Computed values

We ran DFT-r2SCAN on a Zn atom (bonded to 4 O; 2.43 Å from the defect) at interstitial H (charge +1; as a hydroxyl; nearest metals Zn at 2.4 Å, Ga at 2.4 Å, Zn at 2.4 Å, Ga at 2.6 Å and Zn at 3.0 Å) in amorphous Ga-Zn-O with Ga:Zn = 1:1 (remark: such values missed their lab check; a learned potential made the glass) and found that its QCC C_Q for Zn-67 is 31.7 MHz and its asymmetry η$_Q$ of the quadrupole coupling tensor is 0.32.
When a Zn atom (bonded to 4 O; 2.47 Å from the defect) at an O vacancy holding two H (charge +2; as one H on metal and a hydroxyl; the missing O was bonded to 4 Zn; nearest metals Zn at 1.9 Å, Zn at 2.0 Å, Zn at 2.4 Å, Zn at 2.7 Å and Zn at 3.5 Å) in amorphous Ga-Zn-O with Ga:Zn = 1:5 is calculated with HSE06 on r2SCAN geometries (remark: such values missed their lab check; a learned potential made the glass), the QCC C_Q for Zn-67 is 28.9 MHz.
We ran HSE06 on r2SCAN geometries on a Zn atom (bonded to 4 O; 3.86 Å from the defect) at interstitial H (charge -1; as a hydroxyl; nearest metals Zn at 2.5 Å, Zn at 2.6 Å, Zn at 2.6 Å, Zn at 2.7 Å and In at 2.7 Å) in amorphous In-Zn-O with In:Zn = 1:5 (remark: such values missed their lab check; a learned potential made the glass; it may ionize in a larger cell; metals trap two of the electrons, and in HSE06 such forms are almost never as stable as charge +1; includes a lasting rearrangement of the glass) and found that its QCC C_Q for Zn-67 is -8.2 MHz.
We ran HSE06 on r2SCAN geometries on a Zn atom (bonded to 4 O at 1.93 to 2.05 Å) in amorphous In-Ga-Zn-O (In:Ga:Zn = 2:1:3) (defect-free, quenched sample 5) (remark: such values missed their lab check; a learned potential made the glass) and found that its QCC C_Q for Zn-67 is 21.1 MHz.
We ran DFT-r2SCAN on a Zn atom (neighbours O at 1.93, 1.93 and 1.99 Å; H at 1.70 Å; nearest metal Ga at 2.95 Å; 1.7 Å from the defect) at interstitial H (charge -1; as H on metal; nearest metals Zn at 1.7 Å, Ga at 1.7 Å, Ga at 2.7 Å, Zn at 2.8 Å and Zn at 3.1 Å) in amorphous Ga-Zn-O with Ga:Zn = 1:2 (remark: such values missed their lab check; a learned potential made the glass; usually not the lowest form at this charge) and found that its QCC C_Q for Zn-67 is 15.4 MHz and its asymmetry η$_Q$ of the quadrupole coupling tensor is 0.64.